Calculations on an O atom (bonded to 3 Ga; 3.99 Å from the defect) at an O vacancy holding one H (charge -1; as H on metal; the missing O was bonded to 3 Ga; nearest metals Ga at 1.8 Å, Ga at 1.9 Å, Ga at 2.2 Å, Ga at 3.3 Å and Ga at 3.9 Å) in amorphous In-Ga-O with In:Ga = 1:5 with HSE06 on r2SCAN geometries (remark: such values missed their lab check; a learned potential made the glass; metals trap two of the electrons, and in HSE06 such forms are almost never as stable as charge +1) yield a quadrupole coupling C_Q of ¹⁷O of 5.27 MHz. Calculations on Rh(Me-amd)(CO) adsorbed on Al/Rh-terminated RhAl(110) (Me-amd: N,N'-dimethylacetamidinate) with rev-vdW-DF2 yield a net Bader charge on the adsorbate of -1.29 e, a work function change on adsorption (one adsorbate per 1.01 nm²) of -0.97 eV and a highest harmonic wavenumber of the adsorbate of 3098 cm-1. Calculations on a substitutional boron impurity at the silicon site in B20 RuSi with HSE06 + a hydrogenic model with r2SCAN's band mass (remark: an unsure finite-size correction; a level near a band edge may be too shallow; spin-orbit coupling matters here, and is left out; this method missed its lab check) yield a transition level above valence band (0/-1) of 0.00 eV and a transition level below conduction band (0/-1) of 0.75 eV. Calculations on wurtzite Al0.67Sc0.33N with Mg on 12.5% of the cation sites and compensating vacancies on 4.17% of the N sites (stress-free, one quasi-random Al26Sc16Mg6N46 cell) with r2SCAN+rVV10 (remark: this method missed its lab check) yield an optical permittivity perpendicular to c of 5.06 and an optical permittivity along c of 5.45. Calculations on the etch step (*Si)3SiH + H2O(g) + H2O(g) → (*Si)2SiH(OH) + *SiH + H2O(g) (H2O breaking the Si-Si back bond, with a second H2O as the proton's relay) on Si(111), with one H on each top Si atom (1.15 nm² cell) with transition-state theory on ωB97M-V//r2SCAN+rVV10 (remark: r2SCAN+rVV10 missed its lab check on barriers) yield a log10 of the rate constant of crossing the barrier in s⁻¹ (from the adsorbed state, 25 °C) of -30.5, a log10 of the rate constant of crossing the barrier in s⁻¹ (from the adsorbed state, 250 °C) of -13.4 and a log10 of the rate constant of crossing the barrier in s⁻¹ (from the adsorbed state, 600 °C) of -4.3. Calculations on a Ga atom (bonded to 4 O; 3.31 Å from the defect) at an O vacancy (charge 0; the missing O was bonded to 1 In, 1 Ga and 1 Zn; nearest metals Ga at 1.4 Å, Zn at 1.5 Å, In at 2.8 Å, Ga at 3.3 Å and Zn at 3.5 Å) in non-crystalline In–Ga–Zn oxide with [In]:[Ga]:[Zn] = 1:1:4 with LAK on r2SCAN geometries (remark: such values missed their lab check; a learned potential made the glass) yield a quadrupole coupling C_Q of ⁷¹Ga of -20.6 MHz. With PBEsol (partly with r2SCAN force constants) + T-matrix and Boltzmann transport, we obtain for a substitutional antimony impurity at the indium site in ZB InP (neutral, 1e20 defects/cm³) (remark: the same calculation in r2SCAN missed its lab check; from a small supercell, whose images affect the defect strongly; the force constants are rough) a mean phonon-defect scattering rate (0.5 THz) of 1.0 ns⁻¹, a mean phonon-defect scattering rate (1 THz) of 58 ns⁻¹, a mean phonon-defect scattering rate (1.5 THz) of 120 ns⁻¹, a mean phonon-defect scattering rate (2 THz) of 41 ns⁻¹ and a mean phonon-defect scattering rate (3 THz) of 4.0 ns⁻¹. Calculations on the gas-phase dissociative ionization e⁻ + ZnMeEt → ZnMe⁺ + C2H5 + 2 e⁻ with B2GP-PLYP-D3(BJ)//ωB97X-D3(BJ) (remark: not checked against measurements) yield a thermochemical threshold energy at 0 K of 10.05 eV. With r2SCAN, we obtain for a cobalt interstitial defect in ferroelectric orthorhombic ZrO₂ (remark: a lower state may be missing) a local moment on the Co atom (charge +1, in its PAW sphere) of 1.81 μB and a local moment on the Co atom (charge 0, in its PAW sphere) of 1.30 μB. Calculations on off-center N_Os in tetragonal Os₂Al₃ in I4/mmm, #139 with RPBE (remark: not checked against measurements) yield a formation energy relative to that of N's most stable site (extreme Os-rich limit, where a native defect costs no energy) of 1.31 eV, a formation energy relative to that of N's most stable site (extreme Al-rich limit, where a native defect costs no energy) of 0.00 eV and a formation energy relative to that of N's most stable site (chemical potentials midway between their two extremes) of 0.54 eV. With ωB97M-V without VV10//ωB97X-D3(BJ), we obtain for gaseous Se(CF3) (name: (trifluoromethyl)selenium) (remark: not checked against measurements) a mean static electronic polarizability of 6.31 Å³. Calculations on the reaction O-[C4H12NSi]* + MoOF4 → O-MoOF3* + [C4H12NSi]F at a full inhibitor layer of bis(dimethylamino)dimethylsilane (bound by SiMe2(NMe2)2 + H* → SiC4H12N* + C2H7N; 1.8 per nm²) on amorphous Al2O3 with 7.2 OH per nm² (1.11 nm² cell) with r2SCAN+rVV10 (remark: not checked against measurements; one patch of a glass that a learned potential made; other bonds change too; the slab has a lower form) yield a reaction energy (from the separated reactants to the adsorbed products) of -1.05 eV and a reaction energy (from the separated reactants to the separated products) of -0.39 eV. With PBE0-D3(BJ)//ωB97X-D3(BJ), we obtain for the gas-phase dissociative ionization e⁻ + NbFCl3 → NbCl3⁺ + F + 2 e⁻ (remark: not checked against measurements) a thermochemical threshold energy at 0 K of 13.49 eV. With r2SCAN+rVV10 on r2SCAN geometries, we obtain for an Ca atom dissolved interstitially in amorphous Si₄O₅N₂ (charge +2, Fermi level at mid-gap, mean over cells' lowest sites) (remark: not checked against measurements; a learned potential made the glass) a solution energy (against bulk Ca) of -1.85 eV and a solution energy (against a free Ca atom) of -4.08 eV. With HSE06, we obtain for dysprosium-doped HfO₂ in the polar Pca2_1 phase, Dy on 12.5% of cation sites with compensating V_O on 3.12% of O sites (stress-free, one quasi-random Hf28Dy4O62 cell, single domain, axis 1 the long one and 3 along the polarization as counted from fluorite) (remark: not checked against measurements) a piezoelectric constant e33 of -0.65 C/m², a piezoelectric constant e31 of -0.55 C/m², a piezoelectric constant e32 of -0.99 C/m², a piezoelectric constant e15 of 0.09 C/m² and a piezoelectric constant e24 of 0.58 C/m². Calculations on Sn on Mo's site in Mo in Im-3m with RPBE (remark: the same calculation in PBEsol missed its lab check) yield an isotropic principal value of the elastic dipole (positive if it expands the crystal) of 6.7 eV. Calculations on fluorine incorporated in place of oxygen in an amorphous In-Ga-O network (In-to-Ga ratio of 1 to 2) (at an O site originally bonded to Ga at 1.90 Å, Ga at 1.90 Å, Ga at 1.97 Å, In at 2.54 Å) with r2SCAN (remark: a learned potential made the glass; not checked against measurements; one site in one model) yield a reaction energy of filling the O vacancy (negative if favourable) (from ½F2, charge 0 when empty and +1 when filled, Fermi level at the conduction band minimum) of -4.96 eV and a reaction energy of filling the O vacancy (negative if favourable) (from ½F2, charge +2 when empty and +1 when filled, Fermi level at the conduction band minimum) of -4.52 eV. Calculations on Cl at the Σ5 (001) twist grain boundary in fcc Cu (one solute atom per 0.64 nm²) with PBEsol (remark: only its sign in r2SCAN was checked against measurements) yield a Rice-Wang change in the work of separation per solute atom (negative if embrittling) (solute at its most stable site on either fracture surface) of -2.96 eV. With r2SCAN+rVV10, we obtain for a TiN(001)/P4mm-BaTiO₃(001)/TiN(001) capacitor under short-circuit boundary conditions (17 cation planes thick, ending in TiO2, rock-salt TiN strained to fit the film, abrupt single-domain model) (remark: not checked against measurements; the electrode is strained by up to 6.1%) an out-of-plane strain in the film's middle (relative to the bulk at the same in-plane lattice) of -0.6 %. Calculations on the aqueous species SiF₃–OSi(OH)₂F (before any attack on the bond shown by the dash) with ωB97M-V/SMD//B3LYP-D4 yield a Si-O Wiberg bond order (bond to the leaving group) of 0.77, an intrinsic atomic orbital charge on the central Si of 2.17 e, an intrinsic atomic orbital charge on the leaving O of -1.03 e, a HOMO energy of -12.473 eV and a LUMO energy (may be a diffuse state) of 0.453 eV. With r2SCAN, we obtain for the (102) twin plane in monoclinic HfO₂ (remark: from thin grains and few k-points, so it can be tenths of an eV off) a highest occupied level relative to the bulk valence band maximum of -0.03 eV and a lowest empty level relative to the bulk conduction band minimum of 0.09 eV. With DD-RSH-CAM, we obtain for a substitutional indium impurity at the aluminum site in monoclinic Al₇BN₈ in Cm, #8 (an ordered alloy, on the 4b site with 4 N neighbours at a mean 1.90 Å) an emission width at 300 K (electron capture at charge +3) of 0.76 eV. With vdW-DF2, we obtain for hexafluorobutadiene adsorbed on bare Ru(0001) (coverage 0.99 per nm², intact) (remark: the same calculation in r2SCAN+rVV10 missed its lab check) an adsorption energy (negative if bound) of -1.48 eV. Calculations on the gas-phase dissociative electron attachment e⁻ + iPrNH2 → (CH3)2CNH2⁻ + H (parent molecule: isopropylamine) with B2GP-PLYP-D3(BJ)//ωB97X-D3(BJ) (remark: not checked against measurements) yield a thermochemical threshold energy at 0 K of 4.03 eV.